Computed values

r²SCAN gives tetragonal Cs₂RuBrCl₅ (#107) (remark: doubtful: the reference from which the result counts may be unsound) an energy relative to the composition-weighted average of Cs₂RuBr₆ and Cs₂RuCl₆ in their Fm-3m forms of -2.301 meV atom⁻¹.